Computed values

transition-state theory on rev-vdW-DF2//r²SCAN+rVV10 run on bare Ru(0001), (cyclopentadienyl)tris(dimethylamido)hafnium adsorbed on a full inhibitor layer of HCOOH (bound by HCOOH → CHO2* + ½ H2; 7.6 per nm²), 1.57 nm² cell (remark: not checked against measurements; with estimated vibrations) finished: Arrhenius activation energy of molecular desorption (250 °C) = 0.80 eV, log10 of the rate constant of molecular desorption in s⁻¹ (150 °C) = 9.6, log10 of the rate constant of molecular desorption in s⁻¹ (250 °C) = 11.4, log10 of the rate constant of molecular desorption in s⁻¹ (350 °C) = 12.6
transition-state theory on rev-vdW-DF2//r²SCAN+rVV10 run on amorphous SiO2 with 4.1 OH per nm², phenylphosphonic acid adsorbed, 1.45 nm² cell (remark: not checked against measurements; one patch of a glass that a learned potential made; the slab has a lower form) finished: Arrhenius activation energy of molecular desorption (250 °C) = 1.49 eV, log10 of the rate constant of molecular desorption in s⁻¹ (150 °C) = 2.1, log10 of the rate constant of molecular desorption in s⁻¹ (250 °C) = 5.5, log10 of the rate constant of molecular desorption in s⁻¹ (350 °C) = 7.8, log10 of the rate constant of molecular desorption in s⁻¹ (450 °C) = 9.4
transition-state theory on r²SCAN+rVV10 run on pristine W(110), tetrakis(dimethylamido)hafnium adsorbed on a full inhibitor layer of chlorotrimethylsilane (bound by SiMe3Cl → SiC3H9* + Cl*; 2.0 per nm²), less one molecule per cell,, 1.48 nm² periodic slab model (remark: not checked against measurements; the inhibitors move aside, over an unknown barrier; with estimated vibrations) finished: Arrhenius activation energy of molecular desorption (250 °C) = 2.49 eV, log10 of the prefactor of molecular desorption in s⁻¹ (250 °C) = 23.7, log10 of the rate constant of molecular desorption in s⁻¹ (150 °C) = -6.0, log10 of the rate constant of molecular desorption in s⁻¹ (250 °C) = -0.3, log10 of the rate constant of molecular desorption in s⁻¹ (350 °C) = 3.5
transition-state theory on HSE06-D3(BJ)//r²SCAN+rVV10 run on amorphous HfO2 with 6.7 OH per nm², (cyclopentadienyl)tris(dimethylamido)hafnium adsorbed on a full inhibitor layer of butanoic acid (bound by nPrCOOH + OH* → C4H7O2* + H2O; 5.0 per nm²), 1.19 nm² cell (remark: not checked against measurements; one patch of a glass that a learned potential made; with estimated vibrations) finished: Arrhenius activation energy of molecular desorption (250 °C) = 0.66 eV, log10 of the rate constant of molecular desorption in s⁻¹ (150 °C) = 11.2, log10 of the rate constant of molecular desorption in s⁻¹ (250 °C) = 12.8
transition-state theory on rev-vdW-DF2//r²SCAN+rVV10 run on amorphous Si₃N₄ with 4.3×10¹⁴ cm⁻² NH₂ and 4.3×10¹⁴ cm⁻² NH, RuO4 adsorbed on a full inhibitor layer of butylamine (bound by BuNH2 → C4H11N*; 1.7 per nm²), 1.16 nm² periodic slab model (remark: not checked against measurements; one patch of a glass that a learned potential made; the adsorbed precursor is ionized, so this holds only at about one per cell; the slab has a lower form; with estimated vibrations) finished: Arrhenius activation energy of molecular desorption (250 °C) = 0.99 eV, log10 of the rate constant of molecular desorption in s⁻¹ (150 °C) = 3.6, log10 of the rate constant of molecular desorption in s⁻¹ (250 °C) = 5.9, log10 of the rate constant of molecular desorption in s⁻¹ (350 °C) = 7.4
transition-state theory on rev-vdW-DF2//r²SCAN+rVV10 run on pristine Mo(110), MoCl5 adsorbed on a full inhibitor layer of butylphosphonic acid (bound by BuPO3H2 → PC4H10O3* + ½ H2; 5.9 per nm²), 1.54 nm² periodic slab model (remark: not checked against measurements; each molecule is taken to wait as the bound ion; the adsorbed precursor is ionized, so this holds only at about one per cell; with estimated vibrations) finished: Arrhenius activation energy of molecular desorption (400 °C) = 1.17 eV, log10 of the rate constant of molecular desorption in s⁻¹ (250 °C) = 5.5, log10 of the rate constant of molecular desorption in s⁻¹ (400 °C) = 8.1, log10 of the rate constant of molecular desorption in s⁻¹ (550 °C) = 9.6
transition-state theory on optB88-vdW//r²SCAN+rVV10 run on amorphous Al₂O₃ surface with an OH density of 7.2 nm⁻², MoCl5 adsorbed on a full inhibitor layer of 1,3-diisopropylimidazol-2-ylidene (bound by IiPr → IiPr*; 0.9 per nm²), 1.11 nm² periodic slab model (remark: not checked against measurements; one patch of a glass that a learned potential made; the slab has a lower form; with estimated vibrations) finished: Arrhenius activation energy of molecular desorption (400 °C) = 2.11 eV, log10 of the rate constant of molecular desorption in s⁻¹ (250 °C) = -0.9, log10 of the rate constant of molecular desorption in s⁻¹ (400 °C) = 3.6, log10 of the rate constant of molecular desorption in s⁻¹ (550 °C) = 6.5
transition-state theory on optB88-vdW//r²SCAN+rVV10 run on amorphous TiO₂ surface with an OH density of 4.1 nm⁻², tetrakis(dimethylamido)hafnium adsorbed on a full inhibitor layer of 3-hexyne (bound by hexyne + H* → C6H11*; 2.7 per nm²), less one molecule per cell,, 1.46 nm² periodic slab model (remark: not checked against measurements; it binds more strongly between the inhibitors; one patch of a glass that a learned potential made; rates may be too high at low temperature; with estimated vibrations) finished: Arrhenius activation energy of molecular desorption (250 °C) = 1.01 eV, log10 of the rate constant of molecular desorption in s⁻¹ (150 °C) = 7.0, log10 of the rate constant of molecular desorption in s⁻¹ (250 °C) = 9.3, log10 of the rate constant of molecular desorption in s⁻¹ (350 °C) = 10.9